When Y2Se3S (P1) is calculated with PBEsol, the bulk modulus K is 67 GPa.
When AgTaZr (P4/nmm, no. 129) is calculated with PBEsol, the bulk modulus K is 144 GPa.
When SnGe3CSi7 (Cm) is calculated with PET-OMat-S (machine-learned potential), the bulk modulus K is 78 GPa.
We ran rVV10 on Bi<sub>2</sub>TeSe<sub>2</sub> (Cm, no. 8) and found that its bulk modulus K is 34 GPa.